Calculated properties

[r2SCAN+D4] LuI3 (No. 148): density = 5.52 g/cm³, energy above the lowest-energy combination of other phases = -344 meV/atom [experiment: density = 5.6 g/cm³ (BiI3 type, single crystal)]